Calculated properties

Calculations on one He atom on free-standing monolayer 1T-HfS2 with one S vacancy in the upper face with transition-state theory on HSE06-D3(BJ) on r2SCAN+rVV10 geometries (remark: not checked against measurements; rough, by a factor of ten or more; no tunnelling) yield a log10 of the rate of crossing the barrier through the sheet in s⁻¹ (per opening, from the gas at 1 bar, 25 °C) of -31.7 and a log10 of the rate of crossing the barrier through the sheet in s⁻¹ (per opening, from the gas at 1 bar, 400 °C) of -10.3.
Calculations on the reaction Si-H + HF → Si-F + H2 of one molecule with one Si-H bond in a-Si:H supercell of composition H12Si108 (hydrogen atomic fraction 10%) (at one 1.5 Å bond picked as typical, with the attacked Si bonded to H at 1.50, Si at 2.35, Si at 2.36 and Si at 2.36 Å, and the leaving H to 1 Si, before the molecule comes) with r2SCAN+rVV10 (remark: a learned potential made the glass) yield a Bader charge of the attacked Si of 0.68 e and a Bader charge of the leaving H of -0.63 e.
Calculations on MoOI adsorbed on the Mo(110) surface with rev-vdW-DF2 yield a shortest bond from adsorbate Mo to surface Mo of 2.42 Å, a shortest bond from adsorbate I to surface Mo of 2.89 Å, a shortest bond from adsorbate O to surface Mo of 2.09 Å, a Mo-I bond length within the adsorbate of 2.91 Å and a Mo-O bond length within the adsorbate of 2.12 Å.
Calculations on gaseous Sb(OEt)2 (name: diethoxoantimony) with PBE0-D3(BJ)//ωB97X-D3(BJ) (remark: not checked against measurements) yield a vertical ionization energy of 7.38 eV, an adiabatic ionization energy of 6.81 eV, a vertical electron affinity of 0.83 eV, an adiabatic electron affinity of 1.18 eV and an anion vertical detachment energy of 1.31 eV.
Calculations on a shorted capacitor of polar (Pca21) Hf0.5Zr0.5O2 (001) between W(110) electrodes (8 cation planes thick, ordered alloy, bcc W strained to fit the film, abrupt single-domain model, polarization counted from cubic fluorite, polarized from bottom to top, with one O moved from the film's outermost layer into the electrode at the top interface, one per 79 Å², neutral cell, planes counted from the interface that the polarization points away from) with r2SCAN+rVV10 (remark: not checked against measurements) yield a density of states at the Fermi level in cation plane 1 of 0.10 per eV per cation, a density of states at the Fermi level in cation plane 2 of 0.0054 per eV per cation, a density of states at the Fermi level in cation plane 3 of 0.00029 per eV per cation, a density of states at the Fermi level in cation plane 4 of 2.2e-05 per eV per cation, a density of states at the Fermi level in cation plane 5 of 4.3e-05 per eV per cation and a density of states at the Fermi level in cation plane 6 of 0.00055 per eV per cation.
Calculations on (N2)_i in a-InGaZnO4 (3 K/ps quench) (vs. gas-phase N2, Fermi level set to the CB edge, site by a void, relaxed structure for q = 0: N2 molecule, zero metal coordination on each N) with r²SCAN (remark: a learned potential made the glass; not checked against measurements; without dispersion; one site in one model) yield a formation energy (charge 0) of 1.01 eV.
With rev-vdW-DF2, we obtain for the band of the Sn-H stretch of SnH3 bonded to Si (the higher in wavenumber of 2 such; one mode per cell) at the reacting site after the step SnH4(g) → SnH3* + H* (at the two atoms of one dimer (bare Si and bare Si)) on clean 2×1-reconstructed Si(001) surface (2.4 nm² surface cell) (remark: the product may have lower forms) a harmonic wavenumber of 1832 cm-1.
Calculations on the reaction SnCl3* + F* + HCl(g) → SnCl4* + HF(g) at a top Sn atom (originally bonded to 5 O and 1 F) on fluorinated (110) face of rutile-phase SnO2 carrying 9.3 fluorine atoms per square nanometer (1.29 nm² supercell) with RPBE//r2SCAN+rVV10 (remark: not checked against measurements; a state may be metastable; sensitive to the slab's thickness; the last uptake includes an O atom's return to its site) yield a reaction energy of the ligand's uptake of 0.59 eV.
With scalar-relativistic r2SCAN, we obtain for an isolated pair of neutral Se and Nb atoms (lowest electronic state found, the interaction energy over the bare nuclei's repulsion) (remark: not checked against measurements) a screening function (0.3 Å apart) of 0.132, a screening function (0.35 Å apart) of 0.103, a screening function (0.4 Å apart) of 0.0816, a screening function (0.45 Å apart) of 0.0664, a screening function (0.5 Å apart) of 0.0542 and a screening function (0.6 Å apart) of 0.0344.
With r2SCAN+rVV10, we obtain for a Fe substitutional on Sb (Fe_Sb) in rhombohedral antimony(III) telluride a unpaired electrons (charge 0) of 5, a unpaired electrons (charge -1) of 4, a local moment on the Fe atom (charge 0, in its PAW sphere) of 3.50 μB and a local moment on the Fe atom (charge -1, in its PAW sphere) of 3.33 μB.
With ωB97M(2)//PBE0-D3(BJ), we obtain for the gas-phase reaction AlH2(NMe2) → AlH(NMe2) + H (remark: not checked against measurements) a bond dissociation enthalpy at 298 K of 361.2 kJ/mol.
With r²SCAN, we obtain for H interstitial solute at the Sigma 3 (112) symmetric tilt grain boundary with [1-10] tilt axis in CsCl-type RuAl (solute coverage of one atom per 0.87 nm²) (remark: not checked against measurements; the host has moments that may be an artifact) a segregation energy from an interstitial site in bulk RuAl (negative if bound) (most stable site) of -0.28 eV.
With r²SCAN, we obtain for a freestanding 0.55-nm-diameter nanowire oriented along the [110] direction of gold (Fm-3m, no. 225) (4-atom repeat unit) (remark: not checked against measurements) an excess energy over the bulk crystal (0 K) of 0.896 eV/atom and an excess energy per nominal surface area (0 K) of 1.13 J/m².
Calculations on N on Si's site in beta-Si3N4 (P63/m) (charge 0, spin 1/2, about C1 symmetry, nucleus: N with 3 N at 1.41 to 1.44 Å, part of the defect and with the most spin) with r2SCAN on HSE06 geometries yield a quadrupole coupling eQVzz/h of ¹⁴N of -5.84 MHz and a net spin on the atom (in its Voronoi cell) of 0.437 electrons.
Calculations on CsK2 (P63/mmc, no. 194) (at the r2SCAN equilibrium geometry) with LAK + Boltzmann transport with a constant relaxation time (remark: the same calculation in r2SCAN missed its lab check on Hall coefficients for a constant mean free path) yield an ordinary weak-field Hall coefficient at 295 K (negative if electron-like) (field along a) of -10.3 ×10⁻¹⁰ m³/C, an ordinary weak-field Hall coefficient at 295 K (negative if electron-like) (field along c) of -4.69 ×10⁻¹⁰ m³/C and an ordinary weak-field Hall coefficient at 295 K (negative if electron-like) (averaged over directions) of -8.44 ×10⁻¹⁰ m³/C.
Calculations on zinc-doped anatase TiO2 (8 f.u. cell, 1 Ti → Zn, 1 additional Zn inserted interstitially) (most stable configuration found, fully relaxed cell, P1 symmetry, ideal anatase axes with a ≤ b) with LDA (remark: not checked against measurements) yield a lattice constant a of 3.769 Å, a lattice constant b of 3.855 Å, a lattice constant c of 9.396 Å, a volume per formula unit of 34.13 Å³ and a largest deviation of a cell angle from 90° of 0.2 degrees.
Calculations on the Cl interstitial (Cl_i) in cubic STO (chemical potentials referenced to the elemental phases) with rev-vdW-DF2 with HSE06 band edges (remark: a lower state may be missing; the guest may have taken a host atom's site; not checked against measurements) yield a formation energy with Fermi level in mid gap of 3.57 eV and a most stable charge with Fermi level in mid gap of 1 e.
Calculations on randomly placed Co atoms on Si sites in CoSi (P213) (12.0 per 100 lattice sites, or 24% of the Si sites, begun with parallel moments) with GGA-PBEsol yield a mean size of an atom's magnetic moment of 0.34 μB and a largest size of an atom's magnetic moment of 1.63 μB.
With transition-state theory on r2SCAN+rVV10, we obtain for the reaction GeH3* → GeH2* + H* (decomposition of an adsorbed fragment; the group's H moves to a surface Ge atom that is three or more bonds from its site, and its Ge atom bonds to a surface Ge atom that is two bonds from its site) at the two atoms of one dimer (Ge-GeH3 and Ge-H) on otherwise clean Si(001)-(2×1) with a Ge top layer (2.36 nm² supercell) (remark: this method missed its lab check on barriers; a state with two lone dangling bonds may have a lower, spin-polarized form) a log10 of the rate constant of crossing the barrier in s⁻¹ (400 °C) of 3.7, a log10 of the rate constant of crossing the barrier in s⁻¹ (600 °C) of 5.6, a log10 of the rate constant of crossing the barrier in s⁻¹ (800 °C) of 6.8 and a log10 of the rate constant of crossing the barrier in s⁻¹ (1000 °C) of 7.6.
With harmonic transition-state theory on rev-vdW-DF2, we obtain for the reaction Ti(CH3NCH2)(N(CH3)2)3* → Ti(N(CH3)2)3* + CH3NCH2* on Al-terminated γ-TiAl(110) (remark: this method missed its lab check on barriers; a lower path, on which other bonds change too, may exist) a log10 of the forward rate constant in s⁻¹ (200 °C) of 7.0, a log10 of the forward rate constant in s⁻¹ (300 °C) of 8.2, a log10 of the forward rate constant in s⁻¹ (400 °C) of 9.0 and a log10 of the backward rate constant in s⁻¹ (300 °C, per site at unit coverages) of 0.0.
With RPBE + transition-state theory with a kT/h prefactor, we obtain for an O vacancy near the interface of SiO2 on the ±c polar faces of 4H-SiC (5.2 Å into the amorphous SiO2 from interface 1, the Si face, (0001), of 4H-SiC against SiO2, total charge 0, reaction: Si-Si + H2O → Si-OH + H-Si) (remark: one path at one site in one model; not checked against measurements) a log10 of the zero-point-corrected forward rate per second (at 125 °C) of -4.0, a log10 of the zero-point-corrected forward rate per second (at 400 °C) of 3.2, a log10 of the zero-point-corrected reverse rate per second (at 125 °C) of -21.8 and a log10 of the zero-point-corrected reverse rate per second (at 400 °C) of -7.4.
With r²SCAN, we obtain for vacancy-mediated Ru diffusion in tantalum nitride (P-6m2, no. 187) (N-site substitutional–vacancy pair, vacancy also on the N site) a Bader charge of Ru (in the lowest state) of -1.45 e, a magnetic moment of Ru (in the lowest state) of 0.0 μB, a relaxation volume (in the lowest state) of 15.4 Å³, a shortest Ru-N distance (in the lowest state) of 2.23 Å and a shortest Ru-Ta distance (in the lowest state) of 2.26 Å.
Calculations on gaseous Mo(SiH2ClO)Cl5 with ωB97X-D3(BJ) yield a dipole moment of 1.60 D.
Calculations on the intermediate in the aqueous cleavage of the Si-Si bond of SiH2(SiH3)-SiH3 (a cluster model of silicon) by HF with acetic acid (3 further explicit waters, etchant at 1 mol/L, its parts already together, associative path; at this point: adduct) with ωB97M-V/SMD//B3LYP-D4 yield a Si-Si Wiberg bond order (bond to the leaving group) of 0.84, an intrinsic atomic orbital charge on the central Si of 0.48 e, an intrinsic atomic orbital charge on the leaving Si of 0.20 e and a Si-F Wiberg bond order (new bond) of 0.26.